First-principles data

Formula & Case & Theory & Remark & Result \\
\hline
SiO2(101)-supported Mn_4 (α-cristobalite phase, 2.4 –OSiMe3 and 2.4 –OH per nm² of surface) & lowest form found, unreacted with the surface & rev-vdW-DF2 & the same calculation in r2SCAN+rVV10 missed its lab check; an atom lies within the surface; may include a change of the surface itself; includes the cost of raising sunken adatoms to the surface; rests on an intact structure that is metastable against reacting with the surface; a cluster changed between flat and heaped in this method; the flat form may be barely stable, or a saddle; its magnetic state differs between methods; the flat form isn't level & binding energy per atom relative to isolated adatoms (positive = bound) 0.91 eV; dissociation energy for loss of one atom as an isolated adatom 1.61 eV \\
amorphous In-Ga-Zn-O (In:Ga:Zn = 10:1:1) & Ga atom (with a share of the trapped electrons; neighbours O at 1.82, 1.85 and 1.88 Å; nearest metal In at 2.69 Å; 4.02 Å from the defect) at interstitial H (charge -1; as a hydroxyl; nearest metals In at 2.6 Å, In at 2.6 Å, In at 2.8 Å, In at 2.9 Å and Zn at 2.9 Å) & HSE06 ΔSCF on r2SCAN geometries & not checked against measurements; a learned potential made the glass; metals trap two of the electrons, and in HSE06 such forms are almost never as stable as charge +1; includes a lasting rearrangement of the glass; without the cell's charged background, about 0.2 eV higher per unit of positive charge & Ga 2p binding energy relative to the average for gallium in the defect-free film -0.37 eV \\
reaction Rh(acac)(cod)* → Rh(CH3C(O)CHC(CH2)O)(cod)* + H* on Rh(211) precovered with 5.6 Al per nm² & 1.78 nm² cell, acac: acetylacetonate, cod: 1,5-cyclooctadiene & RPBE//rev-vdW-DF2 & the clean surface was searched harder than the layer & change in transition-state energy from the clean surface, with both energies relative to the gas -0.26 eV \\
the gas-phase dissociative electron attachment e⁻ + Fe(CO)4(PF3) → Fe(CO)4⁻ + PF3 & - & r2SCAN-D4//ωB97X-D3(BJ) & not checked against measurements; the double hybrid and the other functionals disagree & reaction threshold energy from thermochemistry at 0 K -0.81 eV \\